Simulation summary

## CuIn5S8 in F-43m
r2SCAN+rVV10 results
enthalpy of formation: -0.7 eV atom⁻¹

## BaMgSi in P4/nmm
DFT (PBE) results
enthalpy of formation: -0.4 eV atom⁻¹

## Na2Ba2Ta3O10 in I4/mmm
DFT (r2SCAN) results
enthalpy of formation: -3.0 eV atom⁻¹

## Sm6PdCd2 in P-62m
DFT (r2SCAN) results
enthalpy of formation: -0.3 eV atom⁻¹

## LaScAg2 in Fm-3m
DFT (PBE) results
enthalpy of formation: -0.2 eV atom⁻¹

## CaMgSi in I4/mmm
DFT (r2SCAN) results
enthalpy of formation: -0.3 eV atom⁻¹

## PaO2 in Fm-3m
DFT (PBE) results
enthalpy of formation: -3.6 eV atom⁻¹

## BaGaSiH in P3m1
DFT (r2SCAN) results
enthalpy of formation: -0.5 eV atom⁻¹

## YNi4As2 in P4_2/mnm
DFT (r2SCAN) results
enthalpy of formation: -0.6 eV atom⁻¹

## CsNb3Bi2Sb3 in P6_3/mmc
r2SCAN+rVV10 results
enthalpy of formation: -0.3 eV atom⁻¹

## TbPdAl in P-62m
DFT (r2SCAN) results
enthalpy of formation: -0.9 eV atom⁻¹

## YMgGeI in P3m1
DFT (r2SCAN) results
enthalpy of formation: -0.8 eV atom⁻¹

## Pt2SnSb in Pnma
DFT (r2SCAN) results
enthalpy of formation: -0.5 eV atom⁻¹

## Li2ZnSnO4 in I-4
r2SCAN+rVV10 results
enthalpy of formation: -1.9 eV atom⁻¹

## HfSiSe in P4/nmm
DFT (PBE) results
enthalpy of formation: -1.0 eV atom⁻¹

## baddeleyite-type TaON
r2SCAN+rVV10 results
enthalpy of formation: -2.2 eV atom⁻¹

## Cd(HF)(AsF6)2 in P21/c
PBE0 results
enthalpy of formation: -2.2 eV atom⁻¹

## Tl2AlF5 in P4/mmm
r2SCAN+rVV10 results
enthalpy of formation: -2.9 eV atom⁻¹

## LiCrGeO4 in P2/m
r2SCAN+U results
enthalpy of formation: -2.1 eV atom⁻¹

## LaFe2Si2 in I4/mmm
DFT (r2SCAN) results
enthalpy of formation: -0.5 eV atom⁻¹

## K7Bi9O24 in Pm
DFT (r2SCAN) results
enthalpy of formation: -1.3 eV atom⁻¹

## Ba2Ru3ZnP4 in P4_2/mcm
r2SCAN+rVV10 results
enthalpy of formation: -0.9 eV atom⁻¹

## tetragonal LiYO2
rev-vdW-DF2 results
enthalpy of formation: -3.1 eV atom⁻¹

## RaYPt2 in Pmmn
DFT (r2SCAN) results
enthalpy of formation: -1.0 eV atom⁻¹